First-principles data

Calculations on orthorhombic Au3PdSr4 [Pmm2, No. 25] (-0.75% uniaxial strain along [001]) with MACE-MPA-0 (machine-learned potential) yield an energy relative to the unstrained cell of 0.222 meV/atom and a uniaxial stress, positive in tension of -0.321 GPa.
With PBEsol+DMFT, we obtain for tetragonal CoLaMg2Ba [P4/mmm, No. 123] a largest lasting moment of a d shell in the paramagnet of 0.102 μB, a largest instantaneous moment of a d shell of 1.322 μB and a mass enhancement of the quasiparticles of 1.121.
With GGA-PBEsol, we obtain for tetragonal Al3CuAs2Te2 [P-4m2, No. 115] an elastic Debye temperature of 295.5 K.
With r²SCAN, we obtain for orthorhombic Ni3CuIr4 [Fmm2, No. 42] a density of states within about 0.2 eV of the Fermi level of 1.206 states/eV per atom.
With PET-MAD-S 1.6 (machine-learned potential), we obtain for tetragonal SnCd2SiAs4 [I-42m, No. 121] a shear modulus (Hill average) of 28.02 GPa, a Young's modulus (Hill average) of 72.33 GPa, an elastic constant C11 of 79.05 GPa, an elastic constant C12 of 44.88 GPa, an elastic constant C13 of 45.76 GPa and an elastic constant C33 of 88.87 GPa.
Calculations on tetragonal InPt5Ge [P4/mmm, No. 123] (-1.5% biaxial strain in the (001) plane) with GGA-PBEsol yield a density of states within about 0.2 eV of the Fermi level of 0.425 states/eV per atom, an energy relative to the unstrained cell of 6.698 meV/atom and a mean in-plane stress, positive in tension of -4.569 GPa.
Calculations on triclinic C28H30O2S2 [P-1, No. 2] (at 4 GPa) with HSE06+D3 yield an electron effective mass of 1.19 electron masses.
With HSE, we obtain for tetragonal BiFeCu [P4/nmm, No. 129] (-0.8% uniaxial strain along [001]) a density of states within about 0.2 eV of the Fermi level of 0.251 states/eV per atom, a spin polarisation near the Fermi level of 3.02 % and a largest spin moment on one atom of 3.083 μB.